1. cubic boron nitride, titanium on the boron site (TiB), charge +1, no free-carrier scattering, 1e20 defects/cm³: PBEsol (partly with r2SCAN force constants) + T-matrix and Boltzmann transport (remark: the same calculation in r2SCAN missed its lab check on dopants that give free carriers; the defect's scattering is probably a little low; from a small supercell, whose images affect the defect strongly) reduction of the lattice thermal conductivity at 300 K 62 %, added thermal resistivity at 300 K 1.9 m K/kW
2. Y-doped wurtzite Zn$_{0.67}$Mg$_{0.33}$O with Y on 12.5% of cation sites and charge-compensating vacancies on 6.25% of cation sites, stress-free, one quasi-random Zn23Mg16Y6O48 cell, single domain: DFT-PBEsol (remark: not checked against measurements) piezoelectric constant e33 1.58 C/m², piezoelectric constant e31 -0.58 C/m², piezoelectric constant e15 -0.48 C/m², piezoelectric constant e31,f of a clamped film -1.50 C/m²
3. Ru at the Σ11 (332)[1-10] symmetric tilt grain boundary in fcc Cu, one solute atom per 1.20 nm²: RPBE (remark: only its sign in r2SCAN was checked against measurements) Rice-Wang change in the work of separation per solute atom (negative if embrittling) (solute at its most stable site on either fracture surface) 0.05 eV
4. bare TiN(100) surface, ordered monolayer of the thiol C6H6S (R-SH → RS* + ½ H2, R = phenyl), 4.48 molecules per nm², 2 per cell: r2SCAN+rVV10 on rev-vdW-DF2 geometries (remark: this kind of calculation missed its lab check; such changes were mostly too negative) change in work function on coating 0.78 eV
5. (Mg, O)-codoped rock-salt Al$_{0.67}$Sc$_{0.33}$N with 4.17% of the cations replaced by Mg and 4.17% of the anions by O, stress-free, one quasi-random Al30Sc16Mg2N46O2 cell: r2SCAN+rVV10 effective coordination number of Al 5.8, mean bond length of Al 2.065 Å, effective coordination number of Sc 5.9, mean bond length of Sc 2.163 Å, effective coordination number of Mg 5.9, mean bond length of Mg 2.139 Å
6. amorphous indium-gallium oxide (3:1 In:Ga), In atom (neighbours O at 2.10, 2.11, 2.12, 2.15 and 2.22 Å; nearest metal In at 3.16 Å; 2.55 Å from the defect) at an O vacancy (charge +1; the missing O was bonded to 4 In; nearest metals In at 2.0 Å, In at 2.3 Å, In at 2.6 Å, In at 3.4 Å and In at 3.9 Å): HSE06 on r2SCAN geometries (remark: not checked against measurements; a learned potential made the glass; it may ionize in a larger cell; this method's Ga and In couplings were 30 to 70% too small in two measured radicals; the isotropic part lacks core polarization; this form is never the stable one in HSE06) isotropic ¹¹⁵In hyperfine coupling 251 MHz, principal ¹¹⁵In hyperfine value (smallest in size) 238 MHz, principal ¹¹⁵In hyperfine value (middle in size) 239 MHz, principal ¹¹⁵In hyperfine value (largest in size) 275 MHz
7. amorphous mixed oxide of indium, gallium and zinc in the atomic proportions 10:1:1, O atom (bonded to 4 In; 2.87 Å from the defect) at interstitial H (charge -1; as H on metal; nearest metals In at 1.8 Å, In at 2.1 Å, Ga at 2.9 Å, In at 3.6 Å and In at 3.7 Å): LAK on r2SCAN geometries (remark: such values missed their lab check; a learned potential made the glass; usually not the lowest form at this charge; the sign means little, as η is near 1) quadrupole coupling C_Q of ¹⁷O 2.09 MHz
8. N$_2$H$_4$* + F* -> NH$_2$NH* + HF* on Ir (211): harmonic transition-state theory on rev-vdW-DF2 (remark: this method missed its lab check on barriers) log10 of the forward rate constant in s⁻¹ (200 °C, per site at unit coverages) 10.4, log10 of the forward rate constant in s⁻¹ (300 °C, per site at unit coverages) 10.7, log10 of the forward rate constant in s⁻¹ (400 °C, per site at unit coverages) 11.0, log10 of the backward rate constant in s⁻¹ (300 °C, per site at unit coverages) 12.3
9. bare (110) face of tungsten, butylamine adsorbed, 1.13 nm² cell: RPBE//r2SCAN+rVV10 (remark: not checked against measurements) molecular adsorption energy (negative if bound) -0.47 eV
10. YNi$_4$B (space group P6/mmm): DFT-r2SCAN (remark: not checked against measurements) Fermi surface area summed over both spins 19.2 Å⁻², mean Fermi velocity 4.32 ×10⁵ m/s, density of states at the Fermi level 0.364 states/(eV atom)
11. amorphous-phase InGaZnO$_4$, O atom (bonded to 1 In, 1 Ga and 1 Zn; 2.93 Å from the defect) at an O vacancy (charge 0; the missing O was bonded to 3 In and 1 Zn; nearest metals In at 1.3 Å, In at 2.1 Å, Zn at 2.2 Å, In at 2.9 Å and Ga at 3.0 Å): DFT-r2SCAN (remark: not checked against measurements; a learned potential made the glass; with the core hole its sign may differ) initial-state O 1s binding-energy shift (relative to its element's mean in the defect-free film) 0.29 eV, initial-state O 1s binding-energy shift (relative to the same atom without the defect) 0.27 eV
12. ScNi$_2$Ga (space group Fm$\bar{3}$m), r2SCAN structure: PBEsol + Boltzmann transport with a constant relaxation time (remark: the same calculation in r2SCAN missed its lab check on Hall coefficients for a constant mean free path) ordinary weak-field Hall coefficient at 295 K (negative if electron-like) 0.737 ×10⁻¹⁰ m³/C
13. amorphous In-Ga-Zn oxide (In:Ga:Zn = 3:1:1), O atom (bonded to 4 In; 2.63 Å from the defect) at interstitial H (charge +1; as a hydroxyl; nearest metals Ga at 2.5 Å, Zn at 2.6 Å, In at 2.7 Å, In at 2.9 Å and In at 3.1 Å): DFT-r2SCAN (remark: such values missed their lab check; a learned potential made the glass) quadrupole coupling C_Q of ¹⁷O 1.95 MHz, field-gradient asymmetry η 0.86
14. 4H-silicon carbide (space group P6$_3$mc), sodium on the carbon site (NaC), 4H polytype, hexagonal (h) C site, charge +3, Na relaxed off the site, like an interstitial beside a vacancy, no free-carrier scattering, 1e20 defects/cm³: r2SCAN + T-matrix and Boltzmann transport (remark: this method missed its lab check on dopants that give free carriers) mean phonon-defect scattering rate from the mass change alone (2 THz) 0.011 ns⁻¹, mean phonon-defect scattering rate from the mass change alone (3 THz) 0.057 ns⁻¹, mean phonon-defect scattering rate from the mass change alone (4 THz) 0.19 ns⁻¹, mean phonon-defect scattering rate from the mass change alone (6 THz) 1.2 ns⁻¹, mean phonon-defect scattering rate from the mass change alone (8 THz) 7.1 ns⁻¹, mean phonon-defect scattering rate from the mass change alone (12 THz) 6.0 ns⁻¹
15. monoclinic gallium(III) oxide, vacancy-silicon pair (VGa–SiGa), charge -1, spin 1/2, on the Ga site with 4 O at a mean 1.84 Å and the Ga site with 4 O at a mean 1.84 Å, about Cs symmetry: PBEsol on HSE06 geometries (remark: this charge is never the stable one) net spin on all the Ga atoms -0.01 electrons, net spin on all the O atoms 1.01 electrons, net spin on all the Si atoms 0.00 electrons
16. gaseous ReOCl⁺, quartet, cation of: chlorooxorhenium: B2GP-PLYP-D3(BJ)//ωB97X-D3(BJ) (remark: the doublet is spin-contaminated, so the true gap may differ much) electronic energy of the doublet relative to the quartet 0.27 eV
17. (101) symmetric tilt grain boundary about the [010] axis in θ-CuAl$_2$, with Zn replacing Cu, 4.34 solute atoms per nm²: LAK + Landauer transport (remark: the same calculation in r2SCAN missed its lab check on pure metals' clean boundaries; a lower structure of the clean boundary exists; the solute hardly binds there; the solute's site lies off the boundary plane; may not be converged) specific resistance added to the clean boundary's 0.066 fΩ m², specific resistance 0.743 fΩ m², mean electron reflection probability 41.5 %, Landauer conductance per area 0.5594 ×10¹⁵ S/m²
18. amorphous SiO2 with 4.1 OH per nm², reaction [C6H4N3]* + HfCl4 → Cl* + [C6H4N3]HfCl3 at a full inhibitor layer of benzotriazole (bound by benzotriazole + OH* → C6H4N3* + H2O; 2.1 per nm²), less one molecule per cell,, 1.45 nm² cell: ωB97M-V//r2SCAN+rVV10 (remark: not checked against measurements; an unconfirmed saddle; one patch of a glass that a learned potential made; the reference layer relaxed to a lower form; the slab has a lower form) transition-state energy (relative to the separated reactants) 0.02 eV, activation barrier (from the adsorbed state) 1.57 eV
19. gas-phase ion-pair formation e⁻ + AsH2(OiPr) → AsH(OiPr)⁺ + H⁻ + e⁻: PBE0-D3(BJ)//ωB97X-D3(BJ) (remark: not checked against measurements) thermochemical threshold energy at 0 K 9.97 eV
20. amorphous mixed oxide of indium, gallium and zinc in the atomic proportions 2:1:2, O atom (bonded to 1 In and 3 Zn; 3.47 Å from the defect) at interstitial H (charge -1; as a hydroxyl; nearest metals Zn at 2.5 Å, In at 2.6 Å, Ga at 2.6 Å, Zn at 2.6 Å and Zn at 2.7 Å): DFT-r2SCAN (remark: such values missed their lab check; a learned potential made the glass; it may ionize in a larger cell; metals trap two of the electrons, and in HSE06 such forms are almost never as stable as charge +1) quadrupole coupling C_Q of ¹⁷O -2.67 MHz, field-gradient asymmetry η 0.79
21. Sn + Sn system (two neutral atoms in free space), lowest electronic state found, the interaction energy over the bare nuclei's repulsion: scalar-relativistic r2SCAN (remark: not checked against measurements) screening function (1.4 Å apart) 0.00187, screening function (1.5 Å apart) 0.00129, screening function (1.6 Å apart) 0.000883, screening function (1.8 Å apart) 0.000376, screening function (2 Å apart) 0.000110, screening function (2.2 Å apart) -4.64e-05
22. adlayer of C atoms on Mo/Si-terminated t-MoSi$_2$(110), 1.25 nm² cell: optB88-vdW//rev-vdW-DF2 (remark: not checked against measurements; the surface itself rearranges; at best metastable in rev-vdW-DF2; may be far too high, as forms that rebuild the surface were set aside) mean formation energy per adsorbate (9.6 per nm², against CH4(g) and H2(g)) 2.39 eV
23. gas-phase DEA reaction HfI$_2$ + e⁻ → HfI⁻ + I: PBE0-D3(BJ)//ωB97X-D3(BJ) (remark: not checked against measurements; includes a large, rough spin-orbit shift) thermochemical threshold energy at 0 K 2.94 eV
24. reaction N2* → 2 N* on Co/Si-terminated CoSi(100) precovered with 15.4 Si per nm², 1.17 nm² cell: RPBE//rev-vdW-DF2 (remark: the surface itself rearranges) activation barrier from the adsorbed reactant 1.55 eV, reverse activation barrier from the separately adsorbed products 3.35 eV, energy of the transition state relative to the gas-phase reactant 1.62 eV
25. hydrolytic scission of the Si–O bond of Si(CH$_3$)$_3$–OSiH$_3$, a molecular model of low-k organosilicate glass, promoted by ethylenediamine (EDA) in water, 3 further explicit waters, etchant at 1 mol/L, associative path: r2SCAN-D4/SMD//B3LYP-D4 (remark: this method missed its lab check) Gibbs energy barrier at 25 °C (largest rise from the reactants or any minimum reached first) 85.3 kJ/mol, log10 of the Eyring rate per bond in s⁻¹ (25 °C, 1 mol/L of etchant) -2.2
26. gas-phase dissociative electron attachment e⁻ + ScH(NHMe)2 → ScH(NHMe)⁻ + NHMe: ωB97M-V//ωB97X-D3(BJ) (remark: not checked against measurements) thermochemical threshold energy at 0 K 3.45 eV
27. unsupported (110) nanosheet comprising 7 cationic layers of t-HfO$_2$ (P42/nmc), indexed on a 3.6 × 3.6 × 5.2 Å cell, bare, held to its symmetry: r2SCAN+rVV10 (remark: not checked against measurements) energy of the crystal that it was cut from relative to the bulk monoclinic (P21/c) phase 127.8 meV per cation
28. CrB-type HfNi, r2SCAN structure, axes a < c < b: LAK + Boltzmann transport with a constant relaxation time (remark: the same calculation in r2SCAN missed its lab check on Hall coefficients for a constant mean free path; a component's sign depends on the scattering that is assumed) ordinary weak-field Hall coefficient at 295 K (negative if electron-like) (field along a) -5.20 ×10⁻¹⁰ m³/C, ordinary weak-field Hall coefficient at 295 K (negative if electron-like) (field along b) -0.572 ×10⁻¹⁰ m³/C, ordinary weak-field Hall coefficient at 295 K (negative if electron-like) (field along c) -2.16 ×10⁻¹⁰ m³/C, ordinary weak-field Hall coefficient at 295 K (negative if electron-like) (averaged over directions) -2.64 ×10⁻¹⁰ m³/C
29. H$_2$O_ads + O_ads → 2 OH_ads over Al$_3$Ti(110) with Al termination: optB88-vdW//rev-vdW-DF2 (remark: the same calculation in rev-vdW-DF2 missed its lab check) activation barrier from the separately adsorbed reactants 0.17 eV
30. N DB with two Si back bonds near the Si$_4$O$_5$N$_2$/(001) Si interface, 4.6 Å into the amorphous Si4O5N2 from interface 2, total charge +1, reaction: N-H + H on an anion → bare N + H2: DFT-r2SCAN (remark: one path at one site in one model; only H's modes are counted; not checked against measurements) zero-point correction to the forward barrier (with hydrogen) -0.325 eV, zero-point correction to the forward barrier (with deuterium) -0.230 eV, zero-point correction to the reverse barrier (with hydrogen) -0.038 eV, zero-point correction to the reverse barrier (with deuterium) -0.027 eV, zero-point correction to the reaction energy (with hydrogen) -0.287 eV, zero-point correction to the reaction energy (with deuterium) -0.203 eV
31. Ti$_2$ReB$_2$ (space group P4/mbm), r2SCAN structure: LAK ballistic conductance per area (across the (001) plane) 0.585 ×10¹⁵ S/m², ballistic conductance per area (across the (100) plane) 0.325 ×10¹⁵ S/m², ballistic conductance per area (across the (110) plane) 0.308 ×10¹⁵ S/m², ballistic conductance per area (across the (101) plane) 0.525 ×10¹⁵ S/m², ballistic conductance per area (across the (111) plane) 0.482 ×10¹⁵ S/m²
32. amorphous In2O3, O atom (bonded to 4 In at 2.13 to 2.30 Å), defect-free, quenched sample 4: HSE06 on r2SCAN geometries (remark: such values missed their lab check; a learned potential made the glass) quadrupole coupling C_Q of ¹⁷O -1.87 MHz